Calculated properties

Q: What does BLYP give for Y2Zn2Al(100) (space group P4/mbm, no. 127) (t_film = 13.8 Å)?
A: The vacuum work function is 2.69 eV.

Q: What does SOGGA give for MoPt2Ge3(010) (space group Pmc21, no. 26) (t_film = 9.3 Å)?
A: The average DOS within approximately ±0.2 eV of the Fermi level is 0.612 states/eV per atom.

Q: What does PBEsol+D3(BJ) give for Na4SnSe4(001) (space group P-421c, no. 114) (t_film = 10.9 Å)?
A: The ionization potential (IP) is 5.64 eV.

Task: estimate the DFT (r2SCAN) result for ScGa2AlN4 (space group Cmmm).
Answer: theoretical largest Eg near the Fermi energy 0.945 eV and theoretical energy gap between occupied and unoccupied states 0.945 eV

Task: estimate the DFT-PBEsol result for La2RuSi(11-20) (space group R3m, no. 160) (t_film = 8.4 Å).
Answer: average DOS within approximately ±0.2 eV of the Fermi level 1.078 states/eV per atom

Q: What does rSCAN give for Sb substituting for Te (site 6 of 7) in Nb2W2SeTe7 (space group P3m1) (1 in 21)?
A: The average DOS within approximately ±0.4 eV of the Fermi level is 0.514 states/eV per atom.

Q: What does DFT (r2SCAN) give for Ga substituting for Ge in Cr3Ge (space group Pm-3n) (25% Ga)?
A: The average DOS within approximately ±0.4 eV of the Fermi level is 0.707 states/eV per atom.

Task: estimate the WC result for a neutral Ga-on-As antisite (next to 4 Al) in Ga3Al3PAs5 (space group Pmm2) (24-atom cell) (remark: doubtful: the moment doesn't fit the electron count, so bands are partly filled on this k-mesh).
Answer: total spin moment ms of the cell 0.701 Bohr magnetons and highest spin magnetic moment among all atomic sites 0.205 Bohr magnetons

Q: What does DFT (r2SCAN) give for LaTa6Sn6 (space group P6/mmm, no. 191)?
A: The lattice parameter along the a axis is 5.790 angstrom and the unit cell dimension c is 9.616 angstrom.

Task: estimate the DFT (r2SCAN) result for ZrCd3(111) (space group Pm-3m, no. 221) (t_film = 10.0 Å).
Answer: vacuum work function 3.96 eV

Task: estimate the DFT (r2SCAN) result for La4CoCl5(010) (space group C2/m, no. 12) (t_film = 8.7 Å).
Answer: theoretical band gap 0.20 eV

Q: What does hybrid DFT (HSE06) give for Ca2ZnNAs(100) (space group P21/m, no. 11) (t_film = 19.0 Å)?
A: The conduction band minimum below the vacuum level is 1.49 eV.

Task: estimate the DFT-PBEsol result for MgY3Ir3Zn2 (space group Amm2).
Answer: bulk elastic modulus 116 GPa

Q: What does hybrid DFT (HSE06) give for TaNi3(0001) (space group P63/mmc, no. 194) (t_film = 8.5 Å)?
A: The vacuum work function is 4.80 eV.

Task: estimate the SG4 result for PdAuAgIn (space group I-4m2).
Answer: average DOS within approximately ±0.4 eV of the Fermi level 0.357 states/eV per atom

Task: estimate the r2SCAN+rVV10 result for the (100) surface of CaMg2Cu4 (space group I4/mmm) (16.4 Å film).
Answer: vacuum work function 4.14 eV